DFT results

## NaFeO6I (space group P312), at 5 GPa
GGA-PBEsol results
largest atomic spin magnetic moment: 1.673 μ_B

## Ni2ZnSi2 (space group C2/m)
revTPSS results
remark: doubtful: it includes the strain energy of another functional's geometry
ΔEf: -0.3 eV/atom

## Cu2ZnGeTe4 (space group Ama2)
SCAN+rVV10 results
density of states N(E) averaged over approximately EF ± 0.4 eV: 0.346 states/eV per atom

## PbO (space group Fm-3m)
optPBE-vdW results
polycrystalline longitudinal sound velocity: 3.714 km/s
isotropic aggregate VS: 1.951 km/s
Debye temperature ΘD from the average sound velocity: 246.2 K

## PtPd3Ga4 (space group R3)
PBEsol+SOC results
theoretical E_gap: 0.0 eV

## Ba3SrNb2O9 (space group P-3m1), -1.2% uniaxial strain along [11-20]
vdW-DF2 results
theoretical E_gap: 3.0 eV

## Ti2CoAl5 (space group C2/m)
GGA-PBEsol results
V/N: 15 Å³/atom

## CdHg4SeTe4 (space group Imm2)
Stillinger-Weber (force field) results
Hill shear modulus: 16.43 GPa
modulus of elasticity (Hill average): 43.85 GPa
polycrystalline Poisson's ratio ν (Hill average): 0.335
polycrystalline longitudinal sound velocity: 2.932 km/s
isotropic aggregate VS: 1.462 km/s
Debye temperature ΘD from the average sound velocity: 153.1 K

## CdPb4S5 (space group I4/mmm), on the lattice of CdPb4Se5
r²SCAN results
electron band mass: 0.29 mₑ

## GaBN2 (space group P-4m2), +2% strain along [110], no Poisson relaxation
B1WC results
theoretical minimum vertical band gap: 4.687 eV

## NbSe (space group P63/mmc)
r²SCAN results
V/N: 18 Å³/atom

## Ag2BiGaSe4 (space group C2/m)
rMS-RPBEl results
density of states N(E) averaged over approximately EF ± 0.2 eV: 0.170 states/eV per atom

## Cs3NbO8 (space group I-42m), on the lattice of Rb3NbO8
GGA-PBEsol results
Hill shear modulus: 15.68 GPa
modulus of elasticity (Hill average): 43.09 GPa
elastic tensor component C11: 110.1 GPa
elastic tensor component C12: 63.40 GPa
elastic tensor component C13: 32.81 GPa

## NiAg5In4 (space group C2/m), biaxially strained by +2.4% in the (001) plane
GGA-PBEsol results
density of states N(E) averaged over approximately EF ± 0.2 eV: 0.455 states/eV per atom
avg. in-plane stress (+ = tension): 2.244 GPa

## Sc5RuAu4 (space group P4/mmm)
HSE results
density of states N(E) averaged over approximately EF ± 0.2 eV: 0.446 states/eV per atom

## Ag2RuBr6 (space group R-3)
rev-vdW-DF2 results
remark: without LO-TO splitting
top zone-centre optical mode: 222 cm-1